Computed values

compound; space group; system; functional; remark; isotropic hyperfine constant a of yttrium-89 [MHz]; anisotropic ⁸⁹Y hyperfine parameter b (A∥ = a + 2b) [MHz]
cubic Y2O3; -; (Hf_Y + V_O) complex, charge 0, spin 1/2, on the Y site with 6 O at a mean 2.28 Å, about C1 symmetry, nucleus: Y with 5 O at 2.27 to 2.34 Å, 3.92 Å from the atom with the most spin; hybrid DFT (HSE06); "hardly checked against measurements for such a metal; the orbital term is left out, and may be large; the isotropic part lacks core polarization"; -63.7; -3.04
monoclinic ZrO2; P2_1/c, monoclinic; (N_O + Y_Zr) complex, charge +1, spin 1/2, on the O site with 3 Zr at a mean 2.09 Å, about C1 symmetry, nucleus: Y with 6 O at 2.17 to 2.32 Å and 1 N at 3.02 Å, part of the defect, 3.02 Å from the atom with the most spin; PBEsol on HSE06 geometries; the isotropic part lacks core polarization; -0.01; -0.08